{"formula": "gas-phase dissociative electron attachment e⁻ + SiCl2(NMe2)2 → SiCl2(NMe2) + NMe2⁻", "xc": "PBE0-D3(BJ)//ωB97X-D3(BJ)", "remark": "not checked against measurements", "thermodynamic energy threshold E_thr at 0 K [eV]": 3.56}
{"formula": "the gas-phase reaction CH3NHCH2CH2N(CH3)CH3 → CH3N(CH3)CH2CH2NCH2 + H2", "xc": "transition-state theory on CCSD(T)//PBE0-D3(BJ) with Lindemann falloff", "remark": "the same calculation in ωB97M-V missed its lab check on main-group rates", "lg(k/s⁻¹) at 300 °C in 100 Pa of N₂": -14.3}
{"formula": "HNMe2 adsorbed on fluorinated monoclinic HfO2(001), with 7.6 bridging F per nm²", "case": "coverage 0.95 per nm², intact", "xc": "r2SCAN+rVV10", "remark": "one of several forms of this termination; the surface is metastable, as it has a lower form", "net Bader charge of the adsorbate [e]": 0.12, "change in vacuum level on adsorption [eV]": -0.87}
{"formula": "α-MoO₃(010)-supported Ru_3 cluster (bare support)", "case": "unreacted with the surface", "xc": "rev-vdW-DF2", "remark": "the same calculation in r2SCAN+rVV10 missed its lab check; an atom lies within the surface", "energy of the heaped or upright form less the flat-lying form [eV]": 0.65}
{"formula": "diamond cubic silicon", "case": "Taᵢ center, charge +2, spin 3/2, about Td symmetry, nucleus: Ta with 10 Si at 2.49 to 2.79 Å, part of the defect and with the most spin", "xc": "PBEsol on HSE06 geometries", "remark": "transition-metal guests' couplings missed their lab check; sensitive to the k-mesh; the orbital term is left out, and may be large; the isotropic part lacks core polarization", "A_dip(¹⁸¹Ta) (A∥ = A_iso + 2A_dip) [MHz]": 0.00}
{"formula": "dissociation of gaseous MgBr into Mg and Br atoms", "xc": "B2GP-PLYP-D3(BJ)//ωB97X-D3(BJ)", "remark": "not checked against measurements", "energy required to break the bond at T = 0 K [eV]": 2.67}
{"formula": "gas-phase dissociative electron attachment e⁻ + InMe(nPr) → InMe⁻ + nPr", "xc": "ωB97M-V//ωB97X-D3(BJ)", "remark": "not checked against measurements", "thermodynamic energy threshold E_thr at 0 K [eV]": 0.83}
{"formula": "monoclinic ordered In₀.₁₂₅Al₀.₈₇₅N", "sg": "Cm, #8", "case": "H_N center, an ordered alloy, on the 4b site with 3 Al + 1 In neighbours at a mean 1.92 Å, with the pure elements as reservoirs", "xc": "rev-vdW-DF2 with HSE06 band edges", "remark": "not checked against measurements", "formation energy for E_F in the middle of the band gap [eV]": 3.75, "defect charge state q (E_F at midgap) [e]": 2}
{"formula": "amorphous Sc₂O₃ with one added Al atom", "case": "charge +1, mean over cells' lowest sites", "xc": "r2SCAN", "remark": "a learned potential made the glass; charge or spin leaves the guest in some cells", "q_Bader(Al) [e]": 2.02, "net spin moment [Bohr magnetons]": 0}
{"formula": "reaction [Zn(C₂O₄)(H₂O)₄] + C₂O₄²⁻ ⇌ [Zn(C₂O₄)₂(H₂O)]²⁻ + 3 H₂O in aqueous solution", "case": "ligand, in any protonation state: oxalate", "xc": "r2SCAN-D4/SMD//B3LYP-D4 with 12 explicit outer waters", "remark": "the same calculation in ωB97M-V/SMD missed its lab check; the method's mean absolute error on like measurements is 1.9 log units", "log10 of the association constant at 25 °C": 3.5}
{"formula": "tungstenite (tungsten disulfide)", "sg": "P6₃/mmc, #194", "case": "Pdᵢ center", "xc": "DD-RSH-CAM", "remark": "a lower state may be missing; a further charge may be stable; this method missed its lab check", "only stable charge state [e]": 0.00}
{"formula": "Ruddlesden-Popper Sr₂TiO₄ with Ti-site Sn substitution (x = 2/4 per formula unit)", "case": "lowest arrangement found, stress-free, space group P21/c, the ideal Ruddlesden-Popper cell's axes a ≤ b", "xc": "PBEsol", "remark": "the same calculation in r2SCAN+rVV10 missed its lab check", "frequency of the a-polarised soft phonon [cm⁻¹]": 137, "frequency of the b-polarised soft phonon [cm⁻¹]": 137, "frequency of the soft mode polarized along c [cm⁻¹]": 190, "soft-mode share of the a-axis lattice permittivity": 0.17, "relative weight of the soft mode in the phonon part of the permittivity (E ∥ b)": 0.17, "relative contribution of the soft mode to the lattice dielectric constant along c": 0.26}